DFT results

When a C vacancy with 2 N in place of 2 Si beside it near the interface of SiO2 on the polar faces of 4H-SiC (in the 4H-SiC, 3.8 Å away from interface 1 with SiO2, Si face (0001)) is calculated with HSE06 (remark: one site in one model; the defect moves or rebonds away from this site), the total spin moment in charge state -2 is 0.00 μB.

We ran HSE06 on an O vacancy near the interface of a ZrO2 and SiO2 bilayer on Si(001), ZrO2 outermost (d = 1.7 Å into a-SiO2 from the second SiO2–ZrO2 interface (#3), 2 Si nearest neighbours) (remark: one site in one model) and found that its total spin moment in charge state 0 is 0.00 μB and its d(Si–Si), shortest across the vacancy in the 0 charge state is 2.50 Å.

When interstitial O near the Al2O3/As-terminated In0.5Ga0.5As(001) interface (8.6 Å into the In0.5Ga0.5As from interface 1, the upper As-terminated (001) face of In0.5Ga0.5As against Al2O3, bonded to 1 As + 1 Ga at charge 0, bonded to 2 Ga + 2 In at charge -2) is calculated with HSE06 (remark: one site in one model), the total spin moment in charge state 0 is 0.00 μB, the nearest-neighbour distance of the O atom (O–As), q = 0 is 1.752 Å and the IAO partial charge on O (charge state 0) is -0.82 e.

We ran HSE06 on extra O atom at an interstitial site near the amorphous HfO2/amorphous InGaZn4O7 interface (0.5 Å into the amorphous InGaZn4O7 from interface 1, bonded to 1 Ga + 1 In + 2 Zn at charge 0, bonded to 1 Ga + 1 In + 2 Zn at charge -2) (remark: one site in one model; the defect moves or rebonds away from this site) and found that its total spin moment in charge state -1 is 1 μB, its nearest-neighbour distance of the O atom (O–Ga), q = -1 is 1.943 Å, its IAO partial charge on O (charge state -1) is -1.04 e and its largest atomic Hirshfeld spin population, on O, charge state -1 is 0.56 μB.